Formula	Space group	Case	Theory	Remark	Isotropic hf interaction constant a of ⁶⁹Ga [MHz]	Axial hyperfine coupling constant b of ⁶⁹Ga (with A∥ = a + 2b) [MHz]
wurtzite GaN	P63mc	Mn on Ga's site next to Sc on Ga's site, charge +1, spin 3/2, about Cs symmetry, nucleus: Ga with 4 N at 1.93 to 2.01 Å, 3.2 Å from the atom with the most spin, mean of 2 alike	r²SCAN on HSE06 geometries	the isotropic part lacks core polarization; in a test radical the isotropic part was over 25% off the all-electron value	22.0	1.12